Calculated properties

HSEsol run on InS₃Si, nanosheet finished: me* = 0.27 m0
LDA run on AsCrTe (space group P2₁3) finished: me* = 0.34 m0
PBEsol run on BaSSe (space group Cc) finished: me* = 0.27 m0
r2SCAN run on CdKNaS₄Sn (space group I4̄) finished: me* = 0.32 m0
r2SCAN+D3(BJ) run on MgBi2Te4 (space group R-3m), sheet, 2 layers (remark: doubtful) finished: me* = 0.12 m0
HISS run on O₂RbSc (space group I4̄2d) finished: me* = 0.45 m0
PBEsol run on K₂Pd₃Se₄ (space group Fmmm) finished: me* = 0.54 m0
HISS+SOC run on Fr2SnI4 (space group I4/mmm) finished: me* = 0.15 m0
r2SCAN run on AtNaO₆Sr₂ (space group Fm3̄m) finished: me* = 0.47 m0
r2SCAN-L run on Br₂CdO₂Sn₂ (space group C2/m) finished: me* = 0.46 m0
HSE06 run on Ca₂O₆PbZr (space group R3) finished: me* = 0.66 m0
LDA run on Br₆Ca₂KNa (space group R3) finished: me* = 0.33 m0
PBEsol+D3(BJ) run on Br₃ClGeRb₂ (space group Immm) finished: me* = 0.18 m0
PBEsol run on Li₂MgSe₄Sn (space group Pc) finished: me* = 0.29 m0
r2SCAN run on Ag₂HgS₄Si (space group I4̄2m) finished: me* = 0.18 m0
PBEsol run on F₄Fr₂Mg (space group I4/mmm) finished: me* = 0.35 m0
PBEsol run on AgHgLiSe₄Si (space group Pc) finished: me* = 0.14 m0
LDA run on BrCl₃Nb (space group C2/m) finished: me* = 1.28 m0
v2-sregTM run on CuI (space group P-3m1), sheet, 1 layer finished: me* = 0.33 m0
LDA run on potassium dichloroiodate (space group P6₃/mmc) finished: me* = 0.80 m0
r2SCAN run on ordered In₀.₅Ga₀.₅S (space group C2/c) finished: me* = 0.30 m0
rVV10 run on MoO2Cl2 (space group Cc) (remark: doubtful) finished: me* = 1.41 m0
HSEsol run on copper germanium selenide (space group Cmc2₁) finished: me* = 0.10 m0
r2SCAN+SOC run on CaCs₂S₂Se₂Zn₂ (space group C2/m) finished: me* = 0.30 m0
HSE06 run on HNSr (space group I4mm) finished: me* = 0.32 m0
PBEsol+D3(BJ) run on CaRb₂Se₄Zn₂ (space group C2/m) finished: me* = 0.20 m0
PBEsol run on CsRhSe₂ (space group R3̄m) (remark: doubtful) finished: me* = 0.27 m0
MGGAC run on ordered In₀.₂Ga₀.₈Sb (space group Imm2) (remark: doubtful) finished: me* = 0.17 m0
LAK run on ordered Sc₀.₅In₀.₅N (space group Pmma) finished: me* = 0.42 m0
r2SCAN run on BrCa₃Cl₂P (space group P4/mmm) finished: me* = 0.42 m0
HSE06 run on CrCu₂S₄ (space group I4̄2m) finished: me* = 1.56 m0
TM run on CdMg₂Se₄Zn (space group I4̄2m) finished: me* = 0.16 m0